| crystal | space group | system | method | remark | result |
|---|---|---|---|---|---|
| unsupported (110) nanosheet of 10 cation layers taken from cubic rock-salt MgO (Fm-3m) | - | 2×2 cell, with 1 H2O taken up on each face per 50 Å² cell | one-shot HSE06 on r²SCAN+rVV10 orbitals and geometries | not checked against measurements; sensitive to the arrangement of H | ionisation potential shift relative to the clean slab (measured from the bulk valence band maximum, averaged over the two faces) 0.02 eV |
| P21/c monoclinic Hf₀.₅Zr₀.₅O₂ with 6.25% Al and 3.12% Ge cation-site substitution and 1.56% compensating O-site vacancies | - | stress-free, one quasi-random Zr15Hf14Al2GeO63 cell | DFT (r2SCAN) | not checked against measurements | total energy relative to the ferroelectric orthorhombic phase (Pca21) -38.7 meV per formula unit |
| H/W(110) with 21.2 H atoms nm⁻² adsorbed on the originally clean surface | - | reaction H(g) → H(surface), 0.85 nm² cell | RPBE//r²SCAN+rVV10 | r2SCAN+rVV10 missed its lab check | mean differential reaction energy over the range from zero to this coverage -2.68 eV |
| bare Ru(0001) | - | reaction [C4H7O]* + Hf(NMe2)4 → NMe2* + [C4H7O]Hf(NMe2)3* (Hf(NMe2)4 = tetrakis(dimethylamido)hafnium) at a full inhibitor layer of butanal (bound by butanal → C4H7O* + ½ H2; 3.8 per nm²), less one molecule per cell,, 1.57 nm² cell | rev-vdW-DF2//r²SCAN+rVV10 | not checked against measurements | adsorbed-product state energy with respect to the isolated reactants -1.35 eV |
| AlMe3 adsorbed on InP(100)-(2×2), ending in P dimers with one H each | - | coverage 0.72 per nm², intact | RPBE-D3//r²SCAN+rVV10 | not checked against measurements; counts from the monomer, though the vapour can be largely dimers; at best metastable, as a reacted form is lower in r2SCAN+rVV10 | E_ads (negative for stable adsorption) -1.01 eV |
| monoclinic HfO₂ | P2₁/c, No. 14 | C-on-O substitution (C_O), on the O site with 4 Hf neighbours at a mean 2.20 Å, net spin 1 μB at charge -1 and 0 μB at charge -2 | DFT (r2SCAN) | one charge is never the lowest (negative U); such values missed their lab check | FWHM at 0 K of the luminescence from electron capture by a centre of charge -1 0.49 eV |
| isolated F⁰–Ir⁰ atom pair | - | lowest electronic state found, positive if the Ir end is positive | scalar-relativistic r²SCAN | - | dipole moment function μ(R) at R = 0.2 Å 0.82 D; dipole moment function μ(R) at R = 0.25 Å 0.37 D; dipole moment function μ(R) at R = 0.3 Å 1.37 D; dipole moment function μ(R) at R = 0.35 Å 1.28 D; dipole moment function μ(R) at R = 0.4 Å 0.97 D; dipole moment function μ(R) at R = 0.45 Å 0.34 D |
| second intermediate in the aqueous cleavage of the Si-O bond of SiH3-OSiH3 (a cluster model of hydrogen silsesquioxane) by acid hydrolysis with H3O⁺ | - | 3 further explicit waters, etchant at 1 mol/L, associative path; at this point: adduct | ωB97M-V/SMD//B3LYP-D4 | - | Wiberg bond index of the Si–O bond to the leaving group 0.41; intrinsic atomic orbital (IAO) charge on the Si center 0.97 e; IAO partial charge of the leaving oxygen atom -0.86 e |
| a single Co adatom on one layer of pseudomorphic Mo on Ta(110) | - | - | RPBE | not checked against measurements; the added element's arrangement is assumed | lowest hopping diffusion barrier 0.438 eV; activation energy for adatom exchange with a surface atom 0.774 eV |
| methylated amorphous SiO2 (a model of SiOCH), with 2.8 Si-CH3 and 1.4 OH per nm² | - | (tert-butyl)phosphine adsorbed, 1.45 nm² cell, gas at 10 Pa | transition-state theory on rev-vdW-DF2//r²SCAN+rVV10 | not checked against measurements; one patch of a glass that a learned potential made; the slab may have a lower form | common logarithm of the fraction of sites occupied by the intact molecule at equilibrium at 250 °C, disregarding reactions -7.4 |
| surface obtained from bare rutile TiO₂(110) by removing 3.5 O per nm² and incorporating 2 Cl for every O lost | - | 1.15 nm² cell | HSE06//r²SCAN+rVV10 | sensitive to the slab's thickness | valence-band maximum (VBM) of the upper half-slab on the absolute vacuum scale -8.68 eV; LUMO level of the upper half of the slab relative to vacuum -5.72 eV |
| clean Ge(100)-p(2×2) with buckled dimers | - | C atom (bonded to H and 2 O) of intact adsorbed HCOOH, coverage 0.78 per nm² | r²SCAN on r²SCAN+rVV10 geometries | - | ground-state q_Bader(C) 1.62 e |
| splitting of the Ge–N bond of Ge(OH)₃-NHGe(OH)₃ (a molecular model of the oxidised surface of germanium nitride) on reaction with H₃PO₄ in water | - | 3 further explicit waters, etchant at 1 mol/L, associative path | r²SCAN-D4/SMD//B3LYP-D4 | this method missed its lab check; the change with temperature is unreliable | lg(k/s⁻¹) per bond from Eyring theory at 80 °C and c(etchant) = 1 mol/L 9.9; lg(k/s⁻¹) per bond from Eyring theory at 160 °C and c(etchant) = 1 mol/L 8.8 |
| gaseous MnCl⁻ | - | sextet, anion of: manganese monochloride | ωB97X-D3(BJ) | - | Mn–Cl interatomic distance 2.385 angstrom |
| SiHBrI⁺ formation from gas-phase SiHBrI₂ (e⁻ + SiHBrI₂ → SiHBrI⁺ + I + 2e⁻) | - | - | CCSD(T)//ωB97X-D3(BJ) | not checked against measurements | reaction threshold energy from thermochemistry at 0 K 10.43 eV |
| monoclinic Ga1 In1 O4 Zn1 | P2/m, No. 10 | vacancy–vacancy complex (V_Ga–V_O), with its cations ordered, on the O site with 2 Ga + 2 Zn neighbours at a mean 2.03 Å, net spin 1 μB at charge +2 and 2 μB at charge +1, in a metastable form at charge +1 | hybrid DFT (HSE06) | one charge is never the lowest (negative U); one charge would lose its carrier to a band; from an extrapolated curve; such barriers missed their lab check, and real ones can be far lower | classical electron trapping barrier from configuration-coordinate potential energy curves, defect charge +2 before capture 0.30 eV; Marcus-theory energy barrier to electron capture, initial charge +2 0.32 eV; nonradiative hole capture barrier in the Marcus approximation, charge state +1 before capture 0.65 eV |
| bcc molybdenum (110) junction containing 10.7 oxygen atoms per square nanometre at the interface | - | listed from the bottom up, close-packed rows parallel | DFT (PBEsol) | the same calculation in r2SCAN missed its lab check; an idealized interface | work of separation at the weakest cut 1.97 J/m² |
| gaseous SiH2FBr | - | name: bromofluorosilane | binary-encounter-Bethe (BEB) theory on Hartree-Fock orbitals with an ωB97M-V threshold | not checked against measurements | Maxwellian electron-impact ionization rate coefficient at Te = 2 eV 1.4e-16 m³/s; Maxwellian electron-impact ionization rate coefficient at Te = 3 eV 1.3e-15 m³/s; Maxwellian electron-impact ionization rate coefficient at Te = 5 eV 9.7e-15 m³/s; Maxwellian electron-impact ionization rate coefficient at Te = 10 eV 5.4e-14 m³/s |
| MoF₃(a) → MoF₂(a) + F(a) on the Si-terminated (110) face of Mo₃Si | - | - | harmonic transition-state theory on r²SCAN+rVV10//rev-vdW-DF2 | the same calculation in rev-vdW-DF2 missed its lab check on barriers; further bonds break past the saddle | log10(kf/s⁻¹) at 200 °C 12.6; log10(kf/s⁻¹) at 300 °C 12.8; log10(kf/s⁻¹) at 400 °C 12.9; log10 of the site-normalized backward rate constant in s⁻¹ at unit coverages, 300 °C 12.0 |
| AlN in the flat-layer P6_3/mmc-type hexagonal structure (planarity imposed), with Mg on 16.7% and Ta on 8.33% of cation sites | - | clamped to the wurtzite phase's (0001) plane at +1% biaxial strain, one quasi-random Al36Mg8Ta4N48 cell | r²SCAN+rVV10 | - | effective coordination number around Al 3.8; mean bond length of aluminum atoms 1.865 angstrom; effective coordination number around Mg 4.3; mean bond length of magnesium atoms 2.000 angstrom; effective coordination number around Ta 4.3; mean bond length of tantalum atoms 1.958 angstrom |
| amorphous ternary oxide containing indium and zinc in a mole ratio of 1 to 5 | - | O atom (neighbours Zn at 2.02 Å (which has 5 O), Zn at 2.05 Å (5 O), In at 2.20 Å (6 O), In at 2.26 Å (5 O)), defect-free, quenched sample 2 | LAK ΔSCF on r²SCAN geometries | not checked against measurements; a learned potential made the glass | ΔEB(O 1s) with respect to the pristine-film O average -0.22 eV |
| orthorhombic Ta₃N₅ | - | B interstitial (Bᵢ) | hybrid DFT (HSE06) | - | shortest B–N separation, defect charge +3 1.47 angstrom |
| initially pristine (101̄0) surface of β-Si₃N₄ in which 2.3 nitrogen atoms per nm² have each been exchanged for 3 F | - | removal of one surface atom as SiF4(g), 1.32 nm² cell | RPBE//r²SCAN+rVV10 | not checked against measurements; a rebuilt layer, which a real surface needn't reach; an upper bound | energy cost of removal at the easiest site found, with any ligands abstracted from the surface 7.74 eV |
| porous OSG (SiCOH) network of composition Si₂₇C₁₈O₄₅H₅₄ with three Si atoms for every two methyl groups | - | reaction Si-CH3 + H2O → Si-OH + CH4 of one molecule with one Si-CH3 bond, at one 1.84 Å bond picked as typical, with the attacked Si bonded to 3 O and 1 C, and the leaving C to 3 H and 1 Si at angles of 111°, 111° and 111° to the bond | r²SCAN+rVV10 | the glass is a bond-switching model | theoretical supercell bandgap at the Γ point prior to insertion of the molecule 6.33 eV; theoretical cell bandgap at the Γ point with the molecule adjacent, prior to reaction 5.79 eV; theoretical supercell bandgap at the Γ point in the transition state 5.76 eV; theoretical Γ-point band gap of the product supercell 6.37 eV |
| cubic Ni1 Si2 | Fm3̄m, No. 225 | freestanding 0.62 nm (111) film, 6 atomic layers, both faces Si-terminated and cut 0.78 Å above the next Ni layer, with 8 O atoms/nm² adsorbed in an ordered layer on the top face | PBEsol on rescaled r²SCAN geometries | - | electronic density of states D(EF) per atom of the conducting material 0.307 states/(eV atom) |
| H at the Mo(110)/TaN(0001) coincidence interface with Ta-terminated WC-type TaN | - | one solute atom per 1.05 nm², matched at 15:14 surface cells, rotated by 0.4°, TaN strained by 1.4% and -0.7% | DFT (PBEsol) | the same calculation in r2SCAN missed its lab check; an idealized interface, with no sites tried inside the TaN | Rice-Wang change in work of separation per solute atom, solute on the Mo fracture surface (negative if embrittling) -0.50 eV |
| vitreous ZrO₂ | - | one H2 molecule, at one cell's bottleneck, in a ring of 4 Zr and 4 O atoms, centred 0.8 Å from the nearest atom of the undisturbed glass, closest contact H to O 1.92 Å, at the transition state | r²SCAN+rVV10 | a learned potential made the glass; bonds of the glass change; for the intact gas, which may also react with the glass | net AIM charge on the molecule -0.03 e; molecular bond distance d_mol 0.767 angstrom; maximum displacement magnitude among the glass matrix atoms 2.02 angstrom; strain energy E_strain of the host glass 1.45 eV |
| transition state of the gas-phase oxidative addition RhCp(CO) + H2O → RhHCp(OH)(CO) | - | singlet path | ωB97X-D3(BJ) | - | imaginary frequency magnitude 1138 cm-1; Hirshfeld charge of the first reactant fragment 0.19 e |
| cubic Ir | Fm3̄m, No. 225 | freestanding 0.77 nm (100) film, 4 atomic layers, with 6.7 N atoms/nm² adsorbed in an ordered layer on the top face | DFT (r2SCAN) | not checked against measurements | adsorption energy per N atom relative to ½ N₂ (negative = bound, no ZPE) -0.15 eV |
| In-doped layered hexagonal Al₀.₈₃Sc₀.₁₇N (8.33% of cation sites, layers held flat) | - | stress-free, one quasi-random Al36Sc8In4N48 cell | DFT (PBEsol) | not checked against measurements | cell length a 3.402 angstrom; lattice constant c 4.288 angstrom |
| an isolated pair of neutral Ta and W atoms | - | lowest electronic state found, relative to the separate atoms | scalar-relativistic ωB97M-V | not checked against measurements; lacks spin-orbit coupling, which matters here | V(r = 1.8 Å) 0.076 eV; V(r = 2 Å) -2.232 eV |
| gaseous S2 | - | name: disulfur | B2GP-PLYP-D3(BJ)//ωB97X-D3(BJ) | not checked against measurements | IP_vert 9.39 eV; electron affinity (vertical) 1.36 eV; anion vertical electron detachment energy (VEDE) 1.67 eV |